DFT results

CdBiO2Cl (P21/m, no. 11) by PBE+D3(BJ) => theoretical electronic band gap 2.99 eV